Crystal	Theory	Shortest interfacial contact distance [Å]	Interface dipole potential step ΔV [eV]
Imm2 Cu2GeTe3(010) on P-6m2 InSe(0001), fit 2	r2SCAN+rVV10	3.50	-0.0478
I41/amd Mo2N(001) on Pa-3 RuSe2(100)	r2SCAN+rVV10	2.50	-1.03